Within DFT (r2SCAN), BiTa₃KCs₃O₁₂ in R-3m (remark: doubtful: the cell and its end members may not have kept one structure) is found to have an E_mix (ref. K₄Ta₃BiO₁₂ and Cs₄Ta₃BiO₁₂, both Im-3m) of 6.520 meV per atom.